rhombohedral Bi2Ca7Sn2 (R-3m), temperature: 900, bands: hse06, doping: 19 / Boltzmann transport at a constant relaxation time (r²SCAN's bands fitted to HSE06's, with spin-orbit coupling) / thermopower at 900 K for 10¹⁹ cm⁻³ hole doping within the constant scattering time approximation 461 uV/K / conductivity mass of holes (p = 10¹⁹ cm⁻³, T = 900 K) 2.54 m_0 / N_v*K* for 10¹⁹ holes/cm³ at T = 900 K 0.5 / (S²σ)_max for hole doping (CRTA, τ = 10 fs, T = 900 K) 14.0 μW/(cm K²) / peak thermoelectric power factor (PF) for holes along the most favourable axis at 900 K with a constant relaxation time of 10 fs 19.0 μW/(cm K²) / ratio of the maximum p-type power factor along the best axis to the worst-axis power factor at the same carrier concentration and 900 K 4.0
ThZr6Ni7In3PbBi3 (R3), temperature: 900, bands: hse06, doping: 19 / Boltzmann transport at a constant relaxation time (r²SCAN's bands fitted to HSE06's, with spin-orbit coupling) / thermopower at 900 K for 10¹⁹ cm⁻³ hole doping within the constant scattering time approximation -76 uV/K / conductivity mass of holes (p = 10¹⁹ cm⁻³, T = 900 K) 1.58 m_0 / N_v*K* for 10¹⁹ holes/cm³ at T = 900 K 1.5 / (S²σ)_max for hole doping (CRTA, τ = 10 fs, T = 900 K) 31.1 μW/(cm K²) / peak thermoelectric power factor (PF) for holes along the most favourable axis at 900 K with a constant relaxation time of 10 fs 32.6 μW/(cm K²) / ratio of the maximum p-type power factor along the best axis to the worst-axis power factor at the same carrier concentration and 900 K 1.1
monoclinic I2SnSr3 (C2/m), temperature: 900, bands: hse06, doping: 19 / Boltzmann transport at a constant relaxation time (r²SCAN's bands fitted to HSE06's, with spin-orbit coupling) / thermopower at 900 K for 10¹⁹ cm⁻³ hole doping within the constant scattering time approximation 260 uV/K / conductivity mass of holes (p = 10¹⁹ cm⁻³, T = 900 K) 1.60 m_0 / N_v*K* for 10¹⁹ holes/cm³ at T = 900 K 0.8 / (S²σ)_max for hole doping (CRTA, τ = 10 fs, T = 900 K) 15.6 μW/(cm K²) / peak thermoelectric power factor (PF) for holes along the most favourable axis at 900 K with a constant relaxation time of 10 fs 22.9 μW/(cm K²) / ratio of the maximum p-type power factor along the best axis to the worst-axis power factor at the same carrier concentration and 900 K 16.6
orthorhombic GaSTeTl (Fmmm), temperature: 900, bands: hse06, doping: 19 / Boltzmann transport at a constant relaxation time (r²SCAN's bands fitted to HSE06's, with spin-orbit coupling) / thermopower at 900 K for 10¹⁹ cm⁻³ hole doping within the constant scattering time approximation 388 uV/K / conductivity mass of holes (p = 10¹⁹ cm⁻³, T = 900 K) 0.53 m_0 / N_v*K* for 10¹⁹ holes/cm³ at T = 900 K 2.6 / (S²σ)_max for hole doping (CRTA, τ = 10 fs, T = 900 K) 34.1 μW/(cm K²) / peak thermoelectric power factor (PF) for holes along the most favourable axis at 900 K with a constant relaxation time of 10 fs 80.7 μW/(cm K²) / ratio of the maximum p-type power factor along the best axis to the worst-axis power factor at the same carrier concentration and 900 K 8.7
rhombohedral AgCu3O2 (R-3m), temperature: 900, bands: hse06, doping: 19 / Boltzmann transport at a constant relaxation time (r²SCAN's bands fitted to HSE06's, with spin-orbit coupling) / thermopower at 900 K for 10¹⁹ cm⁻³ hole doping within the constant scattering time approximation 585 uV/K / conductivity mass of holes (p = 10¹⁹ cm⁻³, T = 900 K) 2.13 m_0 / N_v*K* for 10¹⁹ holes/cm³ at T = 900 K 1.8 / (S²σ)_max for hole doping (CRTA, τ = 10 fs, T = 900 K) 62.6 μW/(cm K²) / peak thermoelectric power factor (PF) for holes along the most favourable axis at 900 K with a constant relaxation time of 10 fs 76.5 μW/(cm K²) / ratio of the maximum p-type power factor along the best axis to the worst-axis power factor at the same carrier concentration and 900 K 2.2
ScSiTe3 (R-3), temperature: 900, bands: hse06, doping: 19 / Boltzmann transport at a constant relaxation time (r²SCAN's bands fitted to HSE06's, with spin-orbit coupling) / thermopower at 900 K for 10¹⁹ cm⁻³ hole doping within the constant scattering time approximation 420 uV/K / conductivity mass of holes (p = 10¹⁹ cm⁻³, T = 900 K) 0.58 m_0 / N_v*K* for 10¹⁹ holes/cm³ at T = 900 K 1.9 / (S²σ)_max for hole doping (CRTA, τ = 10 fs, T = 900 K) 27.5 μW/(cm K²) / peak thermoelectric power factor (PF) for holes along the most favourable axis at 900 K with a constant relaxation time of 10 fs 31.0 μW/(cm K²) / ratio of the maximum p-type power factor along the best axis to the worst-axis power factor at the same carrier concentration and 900 K 1.5
rhombohedral Bi2Sn2Sr7 (R-3m), temperature: 900, bands: hse06, doping: 19 / Boltzmann transport at a constant relaxation time (r²SCAN's bands fitted to HSE06's, with spin-orbit coupling) / thermopower at 900 K for 10¹⁹ cm⁻³ hole doping within the constant scattering time approximation 497 uV/K / conductivity mass of holes (p = 10¹⁹ cm⁻³, T = 900 K) 5.25 m_0 / N_v*K* for 10¹⁹ holes/cm³ at T = 900 K 0.4 / (S²σ)_max for hole doping (CRTA, τ = 10 fs, T = 900 K) 12.8 μW/(cm K²) / peak thermoelectric power factor (PF) for holes along the most favourable axis at 900 K with a constant relaxation time of 10 fs 16.4 μW/(cm K²) / ratio of the maximum p-type power factor along the best axis to the worst-axis power factor at the same carrier concentration and 900 K 3.0
tetragonal MgNaSb (P4/nmm), temperature: 900, bands: hse06, doping: 19 / Boltzmann transport at a constant relaxation time (r²SCAN's bands fitted to HSE06's, with spin-orbit coupling) / thermopower at 900 K for 10¹⁹ cm⁻³ hole doping within the constant scattering time approximation 489 uV/K / conductivity mass of holes (p = 10¹⁹ cm⁻³, T = 900 K) 0.71 m_0 / N_v*K* for 10¹⁹ holes/cm³ at T = 900 K 3.0 / (S²σ)_max for hole doping (CRTA, τ = 10 fs, T = 900 K) 60.7 μW/(cm K²) / peak thermoelectric power factor (PF) for holes along the most favourable axis at 900 K with a constant relaxation time of 10 fs 88.6 μW/(cm K²) / ratio of the maximum p-type power factor along the best axis to the worst-axis power factor at the same carrier concentration and 900 K 13.6